## Cl6 Gd3 N1 [P$\bar{1}$, no. 2], U: 5, valence: 3
r2SCAN+U, with Gd³⁺ and U = 5 eV results
top of the occupied 4f states (r2SCAN+U): -6.1 eV
r2SCAN+U energy of the lowest unoccupied 4f state: 5.4 eV

## Cu1 O8 Tm1 W2 [P2/c, no. 13], U: 5, valence: 3
r2SCAN+U, with Tm³⁺ and U = 5 eV results
top of the occupied 4f states (r2SCAN+U): -5.1 eV
r2SCAN+U energy of the lowest unoccupied 4f state: 1.4 eV